a-Al₂O₃/a-In₃GaZn₂O₈ interface with a nearby oxygen vacancy, z = 2.1 Å into a-Al₂O₃ (z = 0 at interface 2), bonding neighbors: 2 Al
functional: r2SCAN
remark: one site in one model; shallow levels aren't counted; a lower structure may be missing
stable defect charge from VBM to CBM of amorphous In₃GaZn₂O₈: 2 e

a-HfO₂/a-In₃GaZn₂O₈ interface with a nearby oxygen vacancy, at a depth of 0.0 Å in amorphous HfO₂ from interface 2
functional: HSE06
remark: one site in one model; shallow levels aren't counted; includes a wider rearrangement of the stack; a lower structure may be missing
stable defect charge from VBM to CBM of amorphous In₃GaZn₂O₈: 2 e